First-principles data

formula & space group & system & method & strain-induced change in total energy [meV/atom] & average in-plane stress (σxx + σyy)/2 (tensile > 0) [GPa] \\
\hline
dicopper tin trisulfide & Imm2 & biaxially strained by +2% in the (001) plane & MACE-MPA-0 (machine-learned potential) & 2.976 & 1.151 \\
In₂CuAgTe₄ & I-42m & biaxially strained by +2% in the (001) plane & LDA & 3.719 & 0.960 \\